When SnHfSSe3 (P3m1) is calculated with PET-OMat-S+D3(BJ) (machine-learned potential), the C44 is 12.78 GPa and the ν (Hill average) is 0.236.

When Zn2LaSi2 (P4/mmm) is calculated with PET-OMAD-S (machine-learned potential), the C44 is 31.01 GPa, the ν (Hill average) is 0.301, the aggregate compressional wave velocity VP is 4.715 km s⁻¹, the transverse sound velocity vt of the polycrystalline aggregate is 2.515 km s⁻¹ and the Debye temperature derived from elastic moduli is 319.3 K.